Simulation summary

PBEsol on HSE06 geometries run on diamond cubic elemental silicon, Zr_{i}, charge q = +2, electron spin 1, symmetry ≈ C_3v finished: summed spin population Σρ(Si) = 1.60 electrons, summed spin population Σρ(Zr) = 0.40 electrons